monoclinic HfTiS3Se (Cm), Te atom occupying a S lattice site (TeS) (site 6 of 6), 1-in-18 replacement; r2SCAN+D3(BJ); ΔE_sub 1.25 eV
trigonal Zr2PdNi3Al2 (P3m1), Sn atom occupying an Al lattice site (SnAl) (next to 3 Ni and 3 Pd), 1-in-8 replacement; DFT-r2SCAN; ΔE_sub 0.54 eV